First-principles data

RPBE gives ruthenium monosilicide (space group Pm-3m, cubic) (biaxial tension, εxx = εyy, σzz = 0, z ⊥ (111)) (remark: past the first instability in r2SCAN) an average in-plane true stress at 18% biaxial strain of 32.1 GPa, an average in-plane true stress at 20% biaxial strain of 32.4 GPa, an average in-plane true stress at 22% biaxial strain of 32.3 GPa, an average in-plane true stress at 24% biaxial strain of 31.8 GPa and an average in-plane true stress at 26% biaxial strain of 31.2 GPa.

RPBE predicts that aluminium arsenide (space group F-43m, cubic) (biaxial tension, εxx = εyy, σzz = 0, z ⊥ (110)) has an average in-plane true stress at 0.8% biaxial strain of 1.09 GPa, an average in-plane true stress at 2% biaxial strain of 2.64 GPa, an average in-plane true stress at 4% biaxial strain of 4.98 GPa, an average in-plane true stress at 6% biaxial strain of 6.97 GPa, an average in-plane true stress at 8% biaxial strain of 8.59 GPa and an average in-plane true stress at 10% biaxial strain of 9.82 GPa.

r2SCAN meta-GGA predicts that zirconium(III) nitride (space group Fm-3m, cubic) (biaxial tension, εxx = εyy, σzz = 0, z ⊥ (111)) (remark: past the first instability in r2SCAN) has an average in-plane true stress at 20% biaxial strain of -1.33 GPa.

RPBE predicts that zinc monoxide (space group P63mc, hexagonal) (wurtzite-type, equal biaxial tensile strain parallel to (11-20), out-of-plane lattice parameter optimized) has an average in-plane true stress at 11% biaxial strain of 17.1 GPa, an average in-plane true stress at 11.4% biaxial strain of 17.3 GPa, an average in-plane true stress at 12% biaxial strain of 17.0 GPa and an average in-plane true stress at 14% biaxial strain of 13.1 GPa.